Calculated properties

Crystal	Space group	Theory	net magnetic moment μ [μB/atom]
TaMn2Ge	Fm-3m	r2SCAN+rVV10	1.29